compound, symmetry, theory, result
orthorhombic RbCuPdF5, "Imma, No. 74", r²SCAN+U, net magnetization 0.0 Bohr magnetons per atom
orthorhombic MoMn4Fe3, "Fmmm, No. 69", DFT (r2SCAN), modulus of rigidity 58 GPa; modulus of elasticity in tension 151 GPa
monoclinic CrSeS, "C2/m, No. 12", "r²SCAN+rVV10 fit to orders, Monte Carlo", magnetic ordering temperature T_ord (total-energy mapping method) 481 K
monoclinic AlPO4, "Cc, No. 9", DD-r²SCANH, Eg^dir − Eg (DD-r2SCANH) 0.32 eV